{"compound": "Ag₂BaSe₂", "space_group": "#164", "system": "electron carriers", "method": "HSE06 + spin-orbit coupling", "Seebeck coefficient at 900 K and a carrier concentration of 1e+18 cm⁻³ [uV/K]": -411, "Seebeck coefficient at 900 K and a carrier concentration of 1e+19 cm⁻³ [uV/K]": -222, "Seebeck coefficient at 900 K and a carrier concentration of 1e+20 cm⁻³ [uV/K]": -81}
{"compound": "ZnGeAsP", "space_group": "Cc", "system": "holes", "method": "r²SCAN + spin-orbit coupling", "Seebeck coefficient at 900 K and a carrier concentration of 1e+18 cm⁻³ [uV/K]": 635, "Seebeck coefficient at 900 K and a carrier concentration of 1e+19 cm⁻³ [uV/K]": 448, "Seebeck coefficient at 900 K and a carrier concentration of 1e+20 cm⁻³ [uV/K]": 262, "Seebeck coefficient at 900 K and a carrier concentration of 1e+21 cm⁻³ [uV/K]": 112}
{"compound": "K₃MoO₇P", "space_group": "#12", "system": "p-type carriers", "method": "HSE06 + spin-orbit coupling", "remark": "The holes are so heavy that they may hop rather than move in bands, which the calculation assumes", "Seebeck coefficient at 900 K and a carrier concentration of 1e+18 cm⁻³ [uV/K]": 790, "Seebeck coefficient at 900 K and a carrier concentration of 1e+19 cm⁻³ [uV/K]": 592, "Seebeck coefficient at 900 K and a carrier concentration of 1e+20 cm⁻³ [uV/K]": 393, "Seebeck coefficient at 900 K and a carrier concentration of 1e+21 cm⁻³ [uV/K]": 194}
{"compound": "yttrium oxide nitrate", "space_group": "#54", "system": "electron carriers", "method": "r²SCAN + spin-orbit coupling", "remark": "The electrons are so heavy that they may hop rather than move in bands, which the calculation assumes", "Seebeck coefficient at 900 K and a carrier concentration of 1e+18 cm⁻³ [uV/K]": -853, "Seebeck coefficient at 900 K and a carrier concentration of 1e+19 cm⁻³ [uV/K]": -654, "Seebeck coefficient at 900 K and a carrier concentration of 1e+20 cm⁻³ [uV/K]": -456, "Seebeck coefficient at 900 K and a carrier concentration of 1e+21 cm⁻³ [uV/K]": -256}
{"compound": "Zn₇Ba₂F₁₈", "space_group": "#2", "system": "electron carriers", "method": "HSE06 + spin-orbit coupling", "Seebeck coefficient at 900 K and a carrier concentration of 1e+18 cm⁻³ [uV/K]": -545, "Seebeck coefficient at 900 K and a carrier concentration of 1e+19 cm⁻³ [uV/K]": -348, "Seebeck coefficient at 900 K and a carrier concentration of 1e+20 cm⁻³ [uV/K]": -164}
{"compound": "strontium metaniobate", "space_group": "#55", "system": "p-type carriers", "method": "HSE06 + spin-orbit coupling", "Seebeck coefficient at 900 K and a carrier concentration of 1e+18 cm⁻³ [uV/K]": 811, "Seebeck coefficient at 900 K and a carrier concentration of 1e+19 cm⁻³ [uV/K]": 612, "Seebeck coefficient at 900 K and a carrier concentration of 1e+20 cm⁻³ [uV/K]": 414, "Seebeck coefficient at 900 K and a carrier concentration of 1e+21 cm⁻³ [uV/K]": 220}
{"compound": "CuBaSb", "space_group": "#194", "system": "electron carriers", "method": "HSE06 + spin-orbit coupling", "Seebeck coefficient at 900 K and a carrier concentration of 1e+18 cm⁻³ [uV/K]": 12, "Seebeck coefficient at 900 K and a carrier concentration of 1e+19 cm⁻³ [uV/K]": -5, "Seebeck coefficient at 900 K and a carrier concentration of 1e+20 cm⁻³ [uV/K]": -134, "Seebeck coefficient at 900 K and a carrier concentration of 1e+21 cm⁻³ [uV/K]": -132}
{"compound": "SnIn₂Se", "space_group": "#122", "system": "p-type carriers", "method": "r²SCAN + spin-orbit coupling", "remark": "The undoped crystal's own electrons and holes change the coefficient by 10 μV/K or more up to 10¹⁹ per cm³ at 300 K, up to 10²⁰ at 600 K and up to 10²⁰ at 900 K, and the second set's often at heavier doping and lower temperature too. Those values, of which some even have their sign reversed, hang on the gap, and on giving electrons and holes the same relaxation time. r2SCAN can close a real gap", "Seebeck coefficient at 900 K and a carrier concentration of 1e+18 cm⁻³ [uV/K]": -63, "Seebeck coefficient at 900 K and a carrier concentration of 1e+19 cm⁻³ [uV/K]": -34, "Seebeck coefficient at 900 K and a carrier concentration of 1e+20 cm⁻³ [uV/K]": 186, "Seebeck coefficient at 900 K and a carrier concentration of 1e+21 cm⁻³ [uV/K]": 152}
{"compound": "KZn₂BO₃Br₂", "space_group": "#155", "system": "p-type carriers", "method": "r²SCAN + spin-orbit coupling", "Seebeck coefficient at 900 K and a carrier concentration of 1e+18 cm⁻³ [uV/K]": 777, "Seebeck coefficient at 900 K and a carrier concentration of 1e+19 cm⁻³ [uV/K]": 578, "Seebeck coefficient at 900 K and a carrier concentration of 1e+20 cm⁻³ [uV/K]": 380, "Seebeck coefficient at 900 K and a carrier concentration of 1e+21 cm⁻³ [uV/K]": 183}
{"compound": "CaBa₂B₆O₁₂", "space_group": "#167", "system": "p-type carriers", "method": "HSE06 + spin-orbit coupling", "Seebeck coefficient at 900 K and a carrier concentration of 1e+18 cm⁻³ [uV/K]": 783, "Seebeck coefficient at 900 K and a carrier concentration of 1e+19 cm⁻³ [uV/K]": 585, "Seebeck coefficient at 900 K and a carrier concentration of 1e+20 cm⁻³ [uV/K]": 386, "Seebeck coefficient at 900 K and a carrier concentration of 1e+21 cm⁻³ [uV/K]": 184}
{"compound": "HgAgPS₄", "space_group": "#7", "system": "electron carriers", "method": "r²SCAN + spin-orbit coupling", "Seebeck coefficient at 900 K and a carrier concentration of 1e+18 cm⁻³ [uV/K]": -524, "Seebeck coefficient at 900 K and a carrier concentration of 1e+19 cm⁻³ [uV/K]": -329, "Seebeck coefficient at 900 K and a carrier concentration of 1e+20 cm⁻³ [uV/K]": -166, "Seebeck coefficient at 900 K and a carrier concentration of 1e+21 cm⁻³ [uV/K]": -87}
{"compound": "BaLaCuSe2S", "space_group": "Cmcm", "system": "electrons", "method": "r²SCAN + spin-orbit coupling", "Seebeck coefficient at 900 K and a carrier concentration of 1e+18 cm⁻³ [uV/K]": -576, "Seebeck coefficient at 900 K and a carrier concentration of 1e+19 cm⁻³ [uV/K]": -379, "Seebeck coefficient at 900 K and a carrier concentration of 1e+20 cm⁻³ [uV/K]": -191}
{"compound": "ScY₂LaSe₆", "space_group": "#146", "system": "electron carriers", "method": "r²SCAN + spin-orbit coupling", "Seebeck coefficient at 900 K and a carrier concentration of 1e+18 cm⁻³ [uV/K]": -803, "Seebeck coefficient at 900 K and a carrier concentration of 1e+19 cm⁻³ [uV/K]": -605, "Seebeck coefficient at 900 K and a carrier concentration of 1e+20 cm⁻³ [uV/K]": -407, "Seebeck coefficient at 900 K and a carrier concentration of 1e+21 cm⁻³ [uV/K]": -210}
{"compound": "Mg₄Te₃S", "space_group": "#25", "system": "p-type carriers", "method": "r²SCAN + spin-orbit coupling", "Seebeck coefficient at 900 K and a carrier concentration of 1e+18 cm⁻³ [uV/K]": 654, "Seebeck coefficient at 900 K and a carrier concentration of 1e+19 cm⁻³ [uV/K]": 455, "Seebeck coefficient at 900 K and a carrier concentration of 1e+20 cm⁻³ [uV/K]": 259, "Seebeck coefficient at 900 K and a carrier concentration of 1e+21 cm⁻³ [uV/K]": 100}
{"compound": "ZnCdSeS", "space_group": "#156", "system": "p-type carriers", "method": "HSE06 + spin-orbit coupling", "Seebeck coefficient at 900 K and a carrier concentration of 1e+18 cm⁻³ [uV/K]": 677, "Seebeck coefficient at 900 K and a carrier concentration of 1e+19 cm⁻³ [uV/K]": 480, "Seebeck coefficient at 900 K and a carrier concentration of 1e+20 cm⁻³ [uV/K]": 290, "Seebeck coefficient at 900 K and a carrier concentration of 1e+21 cm⁻³ [uV/K]": 134}
{"compound": "Y11Nb3O24", "space_group": "P1", "system": "holes", "method": "HSE06 + spin-orbit coupling", "remark": "The holes are so heavy that they may hop rather than move in bands, which the calculation assumes", "Seebeck coefficient at 900 K and a carrier concentration of 1e+18 cm⁻³ [uV/K]": 803, "Seebeck coefficient at 900 K and a carrier concentration of 1e+19 cm⁻³ [uV/K]": 605, "Seebeck coefficient at 900 K and a carrier concentration of 1e+20 cm⁻³ [uV/K]": 406, "Seebeck coefficient at 900 K and a carrier concentration of 1e+21 cm⁻³ [uV/K]": 206}